[rev-vdW-DF2] CH2CHCH2 adsorbate on Mo(111): shortest interfacial C–Mo bond, adsorbate C to surface Mo = 2.19 Å, maximum C-H bond length within the adsorbate = 1.12 Å, maximum C–C bond distance in the adsorbate = 1.47 Å